Relaxed structures from a DFT study of Ge on In's site at the In core of the 30° Shockley partial in InP (F-43m)

They can include metastable forms and reference structures, such as a clean host or a free molecule. Learned potentials proposed many of the starting structures, and made any amorphous part.

The defect in the dipole's cell (GeIn287P288, charge -1), relaxed in r2SCAN:
576
Lattice="22.3452 -20.4671 0.9988 21.172 20.4671 -0.9253 0 0 16.707" pbc="T T T"
P 13.005 9.793 -0.407
In 27.549 7.222 -0.256
P 27.516 9.775 -0.257
In 15.433 10.634 -0.277
In 29.914 10.633 -0.338
P 15.464 13.2 -0.254
P 17.895 6.389 -0.227
P 25.146 6.374 -0.193
In 20.312 7.227 -0.192
P 20.285 9.783 -0.208
In 22.698 10.629 -0.204
P 22.7 13.185 -0.165
In 17.89 14.043 -0.173
In 25.106 14.035 -0.2
In 25.217 3.819 -0.132
P 17.96 16.604 -0.075
P 25.131 16.59 -0.115
In 20.386 17.469 -0.057
In 15.859 0.44 0.038
In 22.952 0.415 0.033
P 13.522 -0.483 0.143
In 28.004 -2.979 0.24
In 13.55 -3.036 0.294
P 32.968 -3.724 0.357
In 11.179 -6.568 0.484
In 32.947 -6.311 0.481
P 11.227 -4.053 0.495
P 8.742 -7.293 0.622
In 6.349 -3.007 0.739
In 35.399 -2.913 0.82
Ge 33.467 0.688 0.759
P 6.391 -0.445 0.874
In 4.058 0.469 0.992
P 42.943 -0.438 1.105
In 40.549 0.428 1.179
P 4.405 3.003 1.242
P 35.585 -0.354 1.289
In 6.86 3.832 1.305
P 6.922 6.391 1.418
In 35.938 3.875 1.474
P 35.964 6.421 1.543
P 9.973 -0.639 1.64
In 9.362 7.208 1.616
P 11.892 2.921 1.719
P 33.582 2.936 1.686
In 31.153 7.274 1.712
P 31.138 9.818 1.737
In 11.796 10.675 1.662
In 14.302 3.824 1.846
P 14.244 6.383 1.763
P 28.764 6.392 1.829
P 16.652 9.79 1.822
In 26.311 10.627 1.838
In 28.817 3.837 1.864
P 21.525 6.378 1.904
In 16.667 7.23 1.851
In 23.934 7.225 1.892
P 23.905 9.78 1.882
In 19.073 10.632 1.879
P 19.093 13.191 1.915
P 26.307 13.182 1.874
In 21.508 14.043 1.933
P 19.186 2.976 1.957
P 26.429 2.969 1.961
In 21.596 3.823 1.971
P 21.567 16.602 2.025
In 23.979 17.468 1.999
P 24.195 -0.439 2.121
P 31.603 -0.301 2.06
In 12.244 0.411 2.146
In 19.35 0.427 2.136
In 26.594 0.417 2.09
In 21.942 -16.614 2.245
P 16.952 -0.429 2.187
P 19.531 -17.479 2.292
P 22.01 -14.056 2.332
In 24.428 -13.203 2.338
In 21.999 -6.391 2.339
P 21.935 -3.836 2.265
In 17.104 -2.981 2.299
In 24.349 -2.992 2.273
In 17.201 -13.2 2.387
P 17.201 -10.646 2.421
P 24.455 -10.641 2.37
In 19.611 -9.795 2.372
In 26.877 -9.79 2.415
P 19.587 -7.239 2.356
P 26.879 -7.224 2.384
In 14.756 -6.406 2.446
P 14.712 -3.852 2.407
P 29.284 -3.785 2.353
In 31.703 -2.863 2.388
In 29.304 -6.359 2.456
In 9.964 -3.102 2.48
P 31.728 -10.68 2.559
In 12.378 -9.82 2.563
P 12.36 -7.273 2.608
P 34.162 -7.211 2.594
In 7.536 -6.439 2.716
In 36.592 -6.384 2.815
P 7.561 -3.889 2.777
In 7.824 0.427 2.807
P 36.642 -3.811 2.897
In 39.092 -2.993 3.011
P 2.97 -0.439 3.1
P 39.286 -0.434 3.235
In 0.584 0.437 3.158
In 36.907 0.481 3.329
P 8.133 2.928 3.376
P 37.106 3.023 3.562
In 34.774 7.254 3.65
In 10.593 3.723 3.749
In 32.371 3.871 3.747
P 10.585 6.311 3.726
P 32.369 6.418 3.774
In 13.001 7.214 3.833
P 13.006 9.791 3.77
In 29.927 10.655 3.83
In 27.55 7.24 3.916
P 27.525 9.793 3.918
In 15.428 10.645 3.897
P 15.451 13.215 3.917
P 15.528 2.97 3.972
P 30.005 2.995 3.97
In 17.952 3.818 4.029
In 25.214 3.828 4.037
P 17.888 6.376 3.952
P 25.149 6.382 3.98
In 20.306 7.223 3.987
P 20.287 9.781 3.968
In 22.7 10.633 3.974
P 22.716 13.192 4.011
In 17.879 14.045 4.001
In 25.125 14.05 3.977
In 30.204 0.449 4.079
P 22.817 2.97 4.066
P 17.94 16.606 4.097
P 25.191 16.611 4.06
In 20.365 17.464 4.119
P 20.587 -0.438 4.211
P 27.816 -0.435 4.194
In 15.66 0.424 4.236
In 22.979 0.419 4.193
P 23.129 -17.473 4.332
In 25.553 -16.612 4.338
In 20.722 -2.99 4.347
In 18.346 -16.606 4.39
P 25.629 -14.054 4.431
In 20.805 -13.198 4.425
P 23.218 -7.235 4.434
In 18.379 -6.397 4.447
P 18.321 -3.843 4.38
P 25.584 -3.834 4.378
In 28.005 -2.986 4.414
P 13.222 -0.438 4.368
P 18.393 -14.05 4.468
In 28.056 -13.209 4.498
P 20.818 -10.641 4.459
P 28.091 -10.644 4.515
In 16.002 -9.806 4.521
In 23.235 -9.793 4.454
P 15.977 -7.255 4.516
In 25.638 -6.393 4.46
P 32.974 -3.738 4.544
In 13.479 -2.987 4.473
P 13.601 -10.671 4.616
In 30.518 -9.796 4.626
P 30.529 -7.218 4.567
In 11.116 -6.36 4.669
In 32.949 -6.329 4.658
P 11.061 -3.771 4.689
P 8.735 -7.262 4.795
In 6.436 -3.001 4.908
In 35.42 -3.001 5.003
P 6.734 -0.442 5
In 4.291 0.427 5.136
P 42.862 -0.441 5.28
In 40.476 0.435 5.345
P 35.722 -0.449 5.417
P 4.442 2.982 5.409
In 6.884 3.815 5.461
P 6.933 6.379 5.581
In 35.984 3.924 5.681
P 35.974 6.46 5.74
In 33.552 0.666 5.839
In 9.366 7.206 5.784
In 11.795 10.671 5.838
P 11.843 2.883 5.925
P 33.565 3.147 5.884
P 14.231 6.361 5.944
In 31.151 7.265 5.869
P 31.137 9.811 5.897
In 14.273 3.793 6.037
In 28.792 3.851 6.049
P 28.757 6.4 6.001
In 16.656 7.22 6.026
P 16.648 9.784 5.992
In 26.309 10.621 6.015
P 19.192 2.975 6.13
P 26.412 2.971 6.133
In 21.601 3.821 6.146
P 21.527 6.376 6.08
In 23.935 7.222 6.069
P 23.903 9.777 6.059
In 19.07 10.628 6.053
P 19.092 13.19 6.084
P 26.301 13.174 6.057
In 21.508 14.044 6.103
P 31.375 -0.442 6.246
P 21.572 16.603 6.188
In 23.984 17.477 6.156
P 16.969 -0.438 6.283
P 24.17 -0.443 6.297
In 19.362 0.425 6.271
In 26.562 0.419 6.257
In 21.927 -16.612 6.425
P 21.932 -3.837 6.448
P 19.513 -17.477 6.471
P 22 -14.055 6.508
In 24.417 -13.199 6.517
P 24.446 -10.642 6.546
P 19.586 -7.235 6.541
In 21.998 -6.392 6.519
P 14.711 -3.861 6.533
P 29.251 -3.822 6.538
In 17.102 -2.989 6.454
In 24.344 -2.994 6.45
In 17.213 -13.182 6.572
P 17.205 -10.632 6.608
In 19.616 -9.789 6.554
In 26.869 -9.8 6.595
P 26.864 -7.238 6.562
In 14.76 -6.414 6.602
In 29.287 -6.389 6.64
In 31.687 -2.99 6.604
In 12.099 0.397 6.565
P 31.727 -10.683 6.733
In 12.377 -9.829 6.695
P 12.362 -7.283 6.694
P 34.159 -7.217 6.776
In 7.53 -6.454 6.905
In 9.929 -3.099 6.917
In 36.591 -6.396 7.007
P 7.531 -3.909 6.998
P 36.638 -3.828 7.109
In 39.085 -3.002 7.194
P 2.992 -0.427 7.186
In 7.682 0.446 7.231
In 0.595 0.436 7.27
P 39.279 -0.442 7.429
In 36.904 0.462 7.577
P 8.089 2.965 7.578
P 9.931 -0.631 7.748
P 37.097 3.012 7.76
In 34.764 7.295 7.846
In 10.563 3.743 7.941
P 10.574 6.324 7.905
P 13.005 9.791 7.947
In 32.327 3.941 7.998
P 32.351 6.476 7.96
In 12.996 7.215 8.01
In 29.916 10.627 8.001
P 15.56 2.974 8.146
P 29.981 3.003 8.139
P 17.895 6.389 8.126
In 27.547 7.225 8.103
P 20.285 9.783 8.144
P 27.516 9.777 8.096
In 15.431 10.635 8.074
P 15.462 13.201 8.095
P 22.812 2.966 8.247
In 17.97 3.836 8.202
In 25.213 3.819 8.225
P 25.145 6.373 8.159
In 20.313 7.226 8.163
In 22.698 10.628 8.151
P 22.699 13.184 8.188
In 17.889 14.042 8.175
In 25.105 14.034 8.154
P 25.131 16.589 8.238
In 30.111 0.461 8.289
P 17.96 16.603 8.267
In 20.386 17.469 8.292
P 20.543 -0.433 8.392
P 27.747 -0.448 8.358
In 15.86 0.44 8.392
In 22.947 0.413 8.373
P 23.134 -17.476 8.497
In 25.56 -16.616 8.496
In 20.705 -2.984 8.523
P 13.523 -0.483 8.496
In 18.335 -16.613 8.576
P 18.392 -14.056 8.649
P 25.63 -14.059 8.597
In 20.803 -13.204 8.606
P 20.818 -10.647 8.637
In 23.233 -9.8 8.634
P 23.214 -7.243 8.612
In 18.366 -6.388 8.626
In 25.631 -6.401 8.639
P 18.298 -3.832 8.558
P 25.57 -3.844 8.555
In 13.551 -3.036 8.647
In 27.987 -2.993 8.599
In 28.061 -13.226 8.665
P 28.09 -10.659 8.689
In 15.989 -9.79 8.702
P 15.958 -7.237 8.697
P 30.526 -7.232 8.747
P 32.98 -3.757 8.746
P 13.576 -10.622 8.797
In 30.517 -9.808 8.805
In 11.18 -6.569 8.836
In 32.948 -6.342 8.845
P 11.228 -4.055 8.848
P 8.744 -7.297 8.968
In 6.349 -3.009 9.092
In 35.419 -2.928 9.199
P 6.39 -0.446 9.226
In 4.056 0.467 9.344
P 42.936 -0.437 9.442
In 40.54 0.426 9.505
P 35.594 -0.385 9.603
P 4.404 3.001 9.596
In 6.86 3.829 9.659
P 6.921 6.388 9.772
In 35.919 3.896 9.872
P 35.97 6.441 9.91
P 9.973 -0.641 9.997
P 33.517 3.124 10.048
In 9.361 7.203 9.971
In 11.795 10.665 10.02
P 11.892 2.921 10.072
P 14.244 6.382 10.117
In 31.14 7.295 10.064
P 31.134 9.835 10.084
In 14.303 3.823 10.2
P 28.761 6.389 10.185
In 16.667 7.23 10.204
P 16.651 9.79 10.174
P 23.907 9.778 10.236
In 19.073 10.632 10.231
In 26.314 10.626 10.194
P 26.307 13.18 10.228
P 19.19 2.976 10.312
P 26.422 2.969 10.318
In 21.601 3.82 10.329
In 28.814 3.833 10.263
P 21.528 6.376 10.259
In 23.938 7.222 10.25
P 19.091 13.192 10.266
In 21.506 14.044 10.285
P 31.26 -0.456 10.355
In 26.549 0.416 10.442
P 21.565 16.603 10.376
In 23.977 17.468 10.351
P 16.957 -0.427 10.54
P 24.16 -0.447 10.47
In 12.245 0.41 10.5
In 19.358 0.426 10.491
P 19.523 -17.484 10.644
In 21.935 -16.62 10.598
P 21.925 -3.84 10.617
In 24.336 -2.998 10.626
P 22.004 -14.063 10.685
In 17.204 -13.189 10.749
In 24.422 -13.213 10.692
P 24.443 -10.654 10.724
In 19.612 -9.793 10.727
P 26.853 -7.251 10.739
P 19.583 -7.239 10.71
In 21.994 -6.395 10.693
P 29.225 -3.844 10.715
In 17.106 -2.98 10.653
In 33.499 0.663 10.725
P 17.203 -10.638 10.777
In 26.865 -9.812 10.769
In 14.757 -6.403 10.8
In 29.275 -6.404 10.816
P 14.714 -3.849 10.761
In 9.965 -3.104 10.834
In 31.64 -2.961 10.758
P 31.726 -10.686 10.914
In 12.378 -9.815 10.921
P 12.361 -7.268 10.962
P 34.164 -7.224 10.958
In 7.538 -6.444 11.066
P 7.562 -3.893 11.13
In 36.596 -6.4 11.176
In 7.821 0.426 11.161
P 36.656 -3.836 11.266
In 39.104 -3.01 11.364
P 2.964 -0.439 11.45
In 0.576 0.435 11.503
P 39.35 -0.458 11.58
In 36.961 0.379 11.687
P 8.133 2.927 11.731
P 37.094 2.96 11.914
In 34.775 7.271 12.019
In 10.592 3.722 12.102
P 10.584 6.309 12.081
P 32.347 6.512 12.149
P 13.006 9.787 12.128
In 32.375 3.986 12.17
In 13 7.211 12.189
In 29.927 10.655 12.189
P 15.529 2.97 12.326
P 30.036 2.963 12.324
P 17.889 6.376 12.305
P 25.155 6.377 12.337
In 20.307 7.223 12.341
In 27.557 7.235 12.28
P 20.287 9.782 12.321
P 27.527 9.789 12.274
In 15.429 10.639 12.254
In 22.701 10.633 12.327
P 15.454 13.205 12.278
In 25.125 14.051 12.33
P 22.823 2.969 12.426
In 17.954 3.818 12.383
In 25.224 3.821 12.406
P 22.715 13.193 12.364
In 17.881 14.039 12.358
P 25.189 16.612 12.413
In 30.097 0.382 12.474
P 17.946 16.598 12.456
In 20.366 17.463 12.474
P 27.715 -0.457 12.557
P 20.591 -0.437 12.571
In 15.664 0.425 12.59
In 22.985 0.418 12.562
P 23.127 -17.476 12.683
In 18.315 -16.626 12.742
In 25.55 -16.615 12.69
P 25.558 -3.851 12.733
P 18.322 -3.841 12.735
In 20.722 -2.989 12.703
P 13.225 -0.437 12.723
P 18.389 -14.065 12.821
P 25.627 -14.057 12.785
In 20.799 -13.209 12.779
P 20.813 -10.65 12.813
In 23.228 -9.803 12.809
P 23.206 -7.245 12.788
In 18.381 -6.394 12.803
In 25.625 -6.407 12.816
In 13.48 -2.986 12.828
In 27.973 -2.999 12.777
In 28.055 -13.212 12.852
P 28.09 -10.648 12.869
In 16.005 -9.798 12.878
P 15.979 -7.248 12.871
P 30.531 -7.224 12.921
P 32.987 -3.732 12.894
P 13.605 -10.656 12.974
In 30.518 -9.8 12.982
In 11.116 -6.358 13.024
In 32.949 -6.318 13.013
P 11.062 -3.769 13.043
P 8.736 -7.261 13.15
In 6.435 -3.004 13.26
In 35.45 -2.969 13.364
P 6.729 -0.444 13.353
In 4.285 0.426 13.489
In 33.566 0.651 13.54
P 42.876 -0.444 13.637
In 40.491 0.43 13.708
P 35.824 -0.467 13.827
P 4.441 2.982 13.763
In 6.883 3.815 13.815
P 6.933 6.38 13.936
In 35.952 3.889 14.022
P 35.982 6.438 14.089
In 9.366 7.207 14.139
P 33.562 3.111 14.23
In 11.794 10.676 14.193
P 11.843 2.883 14.279
P 14.231 6.36 14.299
In 31.142 7.287 14.259
P 16.649 9.782 14.349
P 31.134 9.83 14.268
In 14.273 3.792 14.39
In 28.835 3.822 14.405
P 21.528 6.376 14.433
P 28.763 6.382 14.361
In 16.656 7.218 14.38
In 23.938 7.222 14.423
P 23.904 9.777 14.412
In 19.071 10.628 14.407
In 26.311 10.622 14.369
P 19.094 13.189 14.442
P 26.301 13.174 14.411
P 31.431 -0.385 14.543
P 19.193 2.975 14.484
P 26.436 2.97 14.499
In 21.603 3.821 14.502
In 21.509 14.044 14.457
P 21.572 16.604 14.545
In 23.983 17.478 14.511
P 16.972 -0.437 14.639
In 19.366 0.426 14.629
P 24.177 -0.441 14.673
In 26.572 0.418 14.656
P 19.511 -17.481 14.817
In 21.923 -16.615 14.776
P 21.931 -3.837 14.805
In 17.104 -2.988 14.81
In 24.343 -2.993 14.81
P 22 -14.058 14.862
In 17.211 -13.188 14.922
In 24.416 -13.2 14.87
P 24.446 -10.642 14.9
In 19.616 -9.791 14.908
In 26.869 -9.799 14.949
P 19.586 -7.236 14.896
P 26.864 -7.237 14.914
In 21.998 -6.392 14.875
P 14.712 -3.859 14.888
P 29.252 -3.818 14.882
In 31.669 -2.908 14.909
In 12.1 0.397 14.918
P 17.207 -10.636 14.961
In 14.761 -6.411 14.957
In 29.287 -6.381 14.987
P 31.728 -10.682 15.089
In 12.377 -9.823 15.053
P 12.362 -7.277 15.05
P 34.16 -7.212 15.13
In 7.53 -6.455 15.261
In 9.928 -3.099 15.27
In 36.593 -6.398 15.365
P 7.53 -3.909 15.352
P 36.648 -3.835 15.469
P 2.992 -0.426 15.544
In 39.094 -3.004 15.553
In 0.595 0.436 15.632
In 7.68 0.446 15.583
P 39.329 -0.452 15.808
In 36.945 0.417 15.947
P 8.088 2.965 15.931
P 9.93 -0.631 16.099
P 37.113 2.982 16.09
In 34.769 7.291 16.182
In 10.562 3.743 16.294
P 10.575 6.325 16.259
P 32.366 6.457 16.325
In 32.402 3.913 16.356
In 12.996 7.217 16.363
P 15.558 2.974 16.5
P 30.036 2.988 16.501
P 22.815 2.967 16.602
In 17.968 3.836 16.555
P 27.834 -0.431 16.736
In 30.24 0.433 16.664
P 23.134 -17.475 16.85
In 25.56 -16.614 16.85
P 20.547 -0.431 16.753
In 18.336 -16.619 16.925
P 18.3 -3.832 16.913
P 25.586 -3.834 16.91
In 20.706 -2.983 16.88
P 18.396 -14.061 16.999
P 25.632 -14.056 16.95
In 20.805 -13.203 16.959
In 28.063 -13.22 17.02
P 28.093 -10.651 17.043
P 20.822 -10.646 16.991
In 23.236 -9.795 16.988
P 23.221 -7.238 16.966
In 18.368 -6.388 16.98
In 25.64 -6.392 16.992
P 13.58 -10.625 17.149
In 15.991 -9.791 17.053
P 15.96 -7.238 17.051
P 30.531 -7.218 17.095
In 30.519 -9.796 17.158
